DFT results

[HSE06] fluorite-type PtSn2, (110) in-plane biaxial strain of -1.2% (remark: without LO-TO splitting): maximum zone-center phonon frequency (no LO-TO splitting) = 153 cm^-1
[PBEsol] monoclinic AgAsO2 (space group P21/m, #11) (remark: doubtful): hole conductivity effective mass (directional harmonic mean) = 1.792 mₑ
[LDA] orthorhombic CsNaS2 (space group Imm2, #44): conduction-band effective mass = 0.61 mₑ
[r2SCAN] trigonal Al5As3GaSb3 (space group P3m1, #156): formation energy per atom = -0.37 eV per atom
[AM05] orthorhombic zirconium germanate (space group Cmmm, #65), +1.6% biaxial (010) strain at constant perpendicular cell length: strain energy = 10.61 meV per atom, average of the two in-plane principal stresses (tension taken as positive) = 9.479 GPa
[HSE06] monoclinic Br2CaCdO2Pb (space group Cm, #8) (remark: without LO-TO splitting): maximum zone-center phonon frequency (no LO-TO splitting) = 500 cm^-1
[PBEsol] hexagonal GeWZr (space group P-62m, #189): lowest Γ-point phonon frequency excluding acoustic modes (imaginary reported as negative) = 99.07 cm^-1
[HSE06] GeB (space group Iba2), on the lattice of GeC: mean density of states in a window of roughly ±0.2 eV centred on EF = 0.220 states/eV per atom
[optB86b-vdW] Cu2Rh3Al5 (space group P4/mmm): mean density of states in a window of roughly ±0.2 eV centred on EF = 0.277 states/eV per atom
[PBEsol] tetragonal Cs2I2K2O (space group I4/mmm, #139): formation energy per atom = -1.48 eV per atom
[PET-MAD-S 1.6 (machine-learned potential)] YSeO3F (space group P21/m), +0.75% uniaxial strain along [100]: strain energy = 0.422 meV per atom, σ (uniaxial, tension positive) = 1.078 GPa
[LDA] NiCo2Sn2 (space group P3m1): atomic volume = 14.5 Å³ per atom